When CrOF (P-3) is calculated with the RPA on parting layers (on PBEsol's orbitals, with r²SCAN+U+rVV10's spacing and relaxation), the RPA exfoliation energy is 10.0 meV/Å².

When hexagonal Li₂CuAs (P6₃/mmc) is calculated with rev-vdW-DF2, the calculated band gap is 0.0 eV.

We ran r²SCAN on a (011̄4) slab of trigonal KIrSeS (P3̄m1) and found that its specific surface energy is 0.6 J m-2.

We ran DD-RSH-CAM on orthorhombic K₆TeS₂ (Immm) and found that its calculated E_g (DD-RSH-CAM) is 4.24 eV.